DFT results

| crystal | symmetry | functional | bulk elastic modulus [GPa] |
|---|---|---|---|
| TiNbMoP3 | R3, #146 | PBEsol | 194 |
| Cs3RbAu2P2 | Pm, #6 | PET-MAD-S 1.6 (machine-learned potential) | 19 |
| Hf4In2CO | P-3m1, #164 | PET-OMat-S (machine-learned potential) | 122 |
| Rb3AuBr2 | Immm, #71 | PBEsol | 13 |